Computed values

dissociative attachment of a free electron to RuCl4 (gas phase, products RuCl3⁻ and Cl) by ωB97M-V//ωB97X-D3(BJ) (remark: not checked against measurements; a ground state's spin is unsure) => thermochemical onset at 0 K -1.47 eV
dissociative electron capture by PtI to give Pt + I⁻ in the gas phase by B2GP-PLYP-D3(BJ)//ωB97X-D3(BJ) (remark: not checked against measurements; includes a large, rough spin-orbit shift; a ground state's spin is unsure) => thermochemical onset at 0 K -0.37 eV
gas-phase dissociative ionization e⁻ + Mo(PMe3) → Mo + PMe3⁺ + 2 e⁻ by B2GP-PLYP-D3(BJ)//ωB97X-D3(BJ) (remark: not checked against measurements; a ground state's spin is unsure) => thermochemical onset at 0 K 8.22 eV
the gas-phase dissociative electron attachment e⁻ + CoF3 → CoF2 + F⁻ by PBE0-D3(BJ)//ωB97X-D3(BJ) (remark: not checked against measurements) => thermochemical onset at 0 K -0.22 eV
gas-phase reaction e + SiF2(NCO) → SiF(NCO) + F⁺ + 2e by CCSD(T)//ωB97X-D3(BJ) (remark: not checked against measurements) => thermochemical onset at 0 K 21.97 eV
dissociation of gas-phase N2H2 on electron capture into neutral H and a loose fragment complex of overall formula N2H⁻, parent molecule: diazene by CCSD(T)//ωB97X-D3(BJ) (remark: not checked against measurements) => thermochemical onset at 0 K 1.49 eV
the gas-phase dissociative ionization e⁻ + Mo(CO)6 → Mo(CO)5⁺ + CO + 2 e⁻ by PBE0-D3(BJ)//ωB97X-D3(BJ) (remark: not checked against measurements) => thermochemical onset at 0 K 10.04 eV
gas-phase dissociative ionization e⁻ + In(CH2Ph)Cl2 → In(CH2Ph)Cl + Cl⁺ + 2 e⁻ by ωB97M-V//ωB97X-D3(BJ) (remark: not checked against measurements) => thermochemical onset at 0 K 16.81 eV